DFT results

BLYP+D3 run on Ba3SnO in Imma finished: calculated E_LUMO − E_HOMO = 0.000 eV